{"compound": "Ag3Ge", "space_group": "Pm-3m", "method": "r²SCAN", "mass per unit volume [g/cm3]": 9.479, "mean distance to the closest neighbouring atom [Å]": 2.906, "unit-cell edge length a [Å]": 4.110, "mean Ag-site bond distance (CN = 12) [Å]": 2.906}